Calculated properties

compound & symmetry & case & theory & remark & result \\
\hline
K2AgRhH6 & P-3m1 & - & HISS & - & theoretical band gap 3.61 eV \\
CdSbP & C2 & uniaxially strained by +1.5% along [100] & GGA-PBEsol & without LO-TO splitting & highest zone-center phonon frequency 416 cm-1 \\
In3GaSeS3 & Pm & - & WC & - & hole mass (harmonic mean over directions) 0.621 m_e \\
Zr2Pt2S2Te5Se & Cm & - & GGA-PBEsol & without LO-TO splitting & highest zone-center phonon frequency 384 cm-1 \\